Simulation summary

- bare (111)-oriented rhodium surface, Nb atom (in Cl4Nb; bonded to 4 Cl, and to 3 Rh of the surface) of reacted NbCl5 (split into Cl4Nb (on Rh) and Cl (on Rh)), adsorbate coverage of 1.01 per nm²: RPBE ΔSCF on r²SCAN+rVV10 geometries (remark: not checked against measurements; other products may be lower; less sure for a transition metal in a compound) Nb 3d5/2 binding energy shift relative to Nb bonded to 5 Cl in gas-phase NbCl₅, with the work function of the adsorbate-free surface added -4.72 eV
- hydrogen interstitial (H_i) in a-In-Ga-Zn-O with In:Ga:Zn = 4:2:3: HISS (remark: a learned potential made the glass; the activation energy is too high, to judge by measurements) sample-to-sample σ of the long-range Em referenced to the deepest site, q = +1 0.24 eV
- F-covered amorphous HfO₂ (6.7 F atoms/nm²), ligand transfer F* + SiHCl(CH3)2 → H* + SiFCl(CH3)2, which hands H to a top Hf atom (originally bonded to 5 F and 1 O), 1.19 nm² supercell: RPBE//r²SCAN+rVV10 (remark: not checked against measurements; one patch of a glass that a learned potential made; the surface is metastable, as it has a lower form) adsorption energy of the reactant in the initial state, negative when bound 0.15 eV, reaction energy from the separated reactants to the separated products 0.80 eV, energy of the adsorbed products relative to the separated reactants, before desorption 1.22 eV, E_des(product) -0.42 eV
- bare RuAl(110), Sn atom (bonded to 3 Cl, and to Ru of the surface) of intact adsorbed SnCl4, coverage 1.00 per nm²: r²SCAN ΔSCF on r²SCAN+rVV10 geometries (remark: not checked against measurements; partly dissociated, with a bond stretched by over 18%; at best metastable, as a reacted form is lower) Sn 3d5/2 binding energy shift relative to Sn bonded to 4 Cl in gas-phase SnCl₄, with the work function of the adsorbate-free surface added -4.37 eV, Sn 3d5/2 binding-energy shift excluding final-state relaxation, with the pre-adsorption surface work function added (reference: Sn bonded to 4 Cl in gas-phase SnCl₄) -1.57 eV, final-state (FS) term of the Sn 3d5/2 CLS (ref. Sn bound to 4 Cl in SnCl₄ gas, adsorbate-free surface WF added) -2.80 eV
- isolated neutral Tc–Ta atom pair, pair energy minus the sum of the isolated-atom energies, lowest state found: scalar-relativistic r²SCAN (remark: not checked against measurements) interaction energy ΔE_int at 0.8 Å 611.2 eV, interaction energy ΔE_int at 0.9 Å 357.2 eV, interaction energy ΔE_int at 1 Å 209.8 eV
- layer of (001)-oriented m-HfO₂ with an amorphous SiO₂ underlayer, Si atom (bonded to 4 O at 1.57 to 1.83 Å; 3.2 Å from the defect's centre; 1.8 Å into the amorphous SiO2 from the interface) at an O vacancy (charge +2; 0.5 Å into the monoclinic HfO2 from the interface) in a stack: r²SCAN ΔSCF on HSE06 geometries (remark: atoms' shifts narrowly missed their lab check; one small model of the interface; atoms move off their sites; the frozen core made Si's shifts 12% too large in test molecules) EB − ⟨EB⟩ for Si 2p (average taken inside the amorphous SiO₂ without the defect) 0.99 eV
- low-density a-InGaZnO₄ model with ρ = 4.75 g·cm⁻³, In atom (bonded to 5 O; 3.41 Å from the defect) at an O vacancy (charge +2; the missing O was bonded to 2 In and 1 Ga; nearest metals Ga at 1.7 Å, In at 2.5 Å, In at 2.7 Å, Zn at 3.1 Å and In at 3.4 Å): LAK on r²SCAN geometries (remark: such values missed their lab check, which had only other elements; a learned potential made the glass) ¹¹⁵In C_Q -173 MHz
- aluminum oxide (Al₂O₃), Al PKA, α-Al2O3 structure type, 6 coordinating O atoms, supercell of 190 atoms at 0 K, launched along [0.05 0.95 -1 -0.04] with 17.2 eV of kinetic energy, 38° from the vector to a coordinating atom, O atom 4.3 Å ahead lying 0.8 Å off the recoil line, individual trajectory: r2SCAN (remark: not checked against measurements) stored energy E_stored of the displacement damage after structural relaxation 6.00 eV